DFT results

When CuAl2-type CuIn<sub>2</sub> (shear strain of +4.5% between the [001] and [100] directions) is calculated with r2SCAN, the lowest optical phonon at the zone centre (negative if imaginary) is 68.02 cm⁻¹. We ran PBEsol on rhombohedral Cd<sub>3</sub>S<sub>2</sub>Te [R3m, rhombohedral] and found that its lowest optical phonon at the zone centre (negative if imaginary) is 27.73 cm⁻¹, its mean lattice thermal conductivity at 300 K is 4.199 W/(m K), its lattice thermal conductivity across the c axis at 300 K is 4.582 W/(m K), its lattice thermal conductivity along the c axis at 300 K is 3.433 W/(m K) and its mean lattice thermal conductivity at 300 K with a single isotope of each element is 4.283 W/(m K). When orthorhombic Ge<sub>2</sub>Si<sub>4</sub>Ta<sub>3</sub> [C222, orthorhombic] is calculated with PBEsol, the density of states within about 0.2 eV of the Fermi level is 0.369 states/eV per atom, the shear modulus (Hill average) is 140.1 GPa, the Young's modulus (Hill average) is 336.0 GPa, the Poisson's ratio (Hill average) is 0.199, the longitudinal speed of sound in a polycrystal is 6.113 km/s and the transverse speed of sound in a polycrystal is 3.747 km/s. We ran rev-vdW-DF2 on K2PtSeS [C2/c] and found that its mean electron effective mass is 0.54 electron masses. When monoclinic Ge<sub>2</sub>PbSi [C2/m, monoclinic] is calculated with PET-OMAD-S (machine-learned potential), the formation energy is 0.2 eV per atom. We ran r2SCAN on triclinic O<sub>9</sub>YZr<sub>4</sub> [P1, triclinic] (at 7.5 GPa) and found that its lowest optical phonon at the zone centre (negative if imaginary) is 112.6 cm⁻¹. When monoclinic As<sub>2</sub>In<sub>4</sub>NP [Cm, monoclinic] is calculated with MACE-MPA-0 (machine-learned potential) (remark: without LO-TO splitting), the highest zone-center phonon frequency is 433 cm⁻¹. When trigonal AlAu<sub>2</sub>LiZn [P3m1, trigonal] is calculated with SevenNet-0 (machine-learned potential), the elastic constant C44 is 6.38 GPa, the Poisson's ratio (Hill average) is 0.414, the longitudinal speed of sound in a polycrystal is 3.105 km/s, the transverse speed of sound in a polycrystal is 1.189 km/s and the elastic Debye temperature is 154.0 K.